{"formula": "Cs6InGaNb8W8O48", "sg": "P1", "case": "no spin", "xc": "r2SCAN+U", "energy of formation [eV per atom]": -2.6}
{"formula": "Co2TiSi4O12", "sg": "P-1", "case": "scheme: MBD-FI, parts: layers", "xc": "HSE06+TS (on r2SCAN+U+rVV10's structures)", "exfoliation energy in HSE06+TS [meV/Å²]": 22.2}
{"formula": "ZrPtSn", "sg": "F-43m", "case": "(111) surface plane, against: TiO2", "xc": "r2SCAN+rVV10", "remark": "from the mean of two faces 1.1 eV apart", "semilocal ionisation energy [eV]": 4.17, "semilocal electron affinity [eV]": 3.05}
{"formula": "Lu2YN3", "sg": "P-3m1", "xc": "r²SCAN", "bulk modulus [GPa]": 180}